tetragonal CoRhSi₄ (space group P4/mmm) | PET-OMAD-S (machine-learned potential) (remark: doubtful: the cell and its end members may not have kept one structure) | mixing energy relative to CoSi₂ and RhSi₂ in the Fm3̄m structure: -2.132 meV per atom